With HSE06, we obtain for K₃Au₃As₂ (R-3m) a calculated bandgap of 1.60 eV.

Calculations on Na₂AgH₃ (Cmc2₁) with r2SCAN yield a calculated bandgap of 3.14 eV.

Calculations on Cs₃Li₂F₅ (Amm2) with r2SCAN0 yield a calculated bandgap of 8.27 eV.

With PBEsol, we obtain for LiAs₅O₁₂ (P2₁/m) a calculated bandgap of 2.68 eV.

Calculations on TlLuTe₂ (P6₃/mmc) with HSE06 yield a calculated bandgap of 0.79 eV.

With r2SCAN+U, we obtain for CeSnF₇ (P2₁) a calculated bandgap of 2.00 eV.

With GW (G₀W₀@r2SCAN), we obtain for Mg2(PO4)Cl (Pna21) a calculated bandgap of 8.80 eV.

Calculations on Ca₃La₂Ta₂N₆ (I4/mmm) with r2SCAN yield a calculated bandgap of 0.00 eV.

Calculations on Ru2Sb (Fm-3m) (no spin) with r2SCAN+rVV10 yield a calculated bandgap of 0.00 eV.

Calculations on K₂Co₄As₂Cl (Cmmm) with r2SCAN+rVV10 yield a calculated bandgap of 0.00 eV.

With HSE06, we obtain for CsLiCd₃Te₄ (R3m) a calculated bandgap of 1.71 eV.

Calculations on Ba2BiSbO6 (C2/m) with DD-r2SCANH with spin-orbit coupling yield a calculated bandgap of 3.22 eV.

With r2SCAN, we obtain for B₇C₂N₇ (R3m) a calculated bandgap of 4.40 eV.

With PBE, we obtain for Li₂AlB₂ (P-6m2) a calculated bandgap of 0.00 eV.

Calculations on Tl₂SiSe₃ (P-1) with HSEsol yield a calculated bandgap of 1.99 eV. Experimentally, Tl2SiSe3 (phase not stated) has a band gap of 2.1 eV.

Calculations on TiW₂B₄ (Immm) (ISPIN = 1) with PBE yield a calculated bandgap of 0.00 eV.

With HSE06, we obtain for dysprosium orthoaluminate (P6₃cm) (remark: 4f levels left out) a calculated bandgap of 5.71 eV.

Calculations on MgHg₂Se₃ (Imm2) with HSE06 yield a calculated bandgap of 0.97 eV.

With r2SCAN+U, we obtain for SrCoO₂ (I-42d) a calculated bandgap of 2.70 eV.

Calculations on Ta₂VCo₃ (P6₃/mmc) with r2SCAN yield a calculated bandgap of 0.00 eV.

Calculations on potassium iron disulfide (C2/c) with HSE06 yield a calculated bandgap of 2.47 eV. As measured, it has a band gap of 0.35 eV.

With r2SCAN, we obtain for CdInGaTe₄ (I-4) a calculated bandgap of 1.49 eV.

With r2SCAN+rVV10, we obtain for RbLiMn₂As₂ (P4/nmm) a calculated bandgap of 1.04 eV.

With HSE06, we obtain for CsKPtTe₂ (Cmcm) a calculated bandgap of 0.41 eV.

Calculations on Ba2La6O11 (R-3m) with HSE06 yield a calculated bandgap of 4.47 eV.

With PBE, we obtain for YPtSi (P6₃/mmc) a calculated bandgap of 0.00 eV.

With r2SCAN, we obtain for Mn₄Ni₄SnAs₃ (I-42m) a calculated bandgap of 0.00 eV.

With HSE06, we obtain for ZnSn(BO₃)₂ (R-3) a calculated bandgap of 5.17 eV.

Calculations on PbFCl-type europium oxide chloride (P4/nmm) with PBE yield a calculated bandgap of 0.00 eV.

Calculations on Ba₂AsP₅ (P1) with HSE06 yield a calculated bandgap of 0.42 eV.

Calculations on copper gallium ditelluride (Pna2₁) with r2SCAN yield a calculated bandgap of 0.81 eV. When CuGaTe2 (chalcopyrite, I-42d) is measured, the band gap is 1.2 eV (300 K).

With r2SCAN+rVV10, we obtain for Rb₂AgFeCl₆ (I4/m) a calculated bandgap of 0.62 eV.